DFT results

B3LYP-D4/C-PCM predicts that the second transition state in the aqueous cleavage of the Si-Ge bond of Si(OH)-Ge at a corner of a ten-atom cage cut from silicon and capped with H, as on a (111) face, with Si elsewhere (a cluster model of SiGe) by water (3 further explicit waters, in pure water, direct path with no adduct; at this point: H transfer) has a Si–Ge(leaving group) distance of 4.747 angstrom and an imaginary frequency magnitude of 891 1/cm.
B3LYP-D4/C-PCM gives the second transition state in the aqueous oxidation of the Si-Ge bond of SiF3-Ge(SiH3)3 (a cluster model of SiGe) by peracetic acid (3 further explicit waters, etchant at 1 mol/L, multistep oxidation; at this point: Si-O forms) a Si–Ge(leaving group) distance of 2.409 angstrom, an imaginary frequency magnitude of 62 1/cm, a forming Si–O bond distance of 2.341 angstrom and an entering group–reaction centre–leaving group angle of 84 °.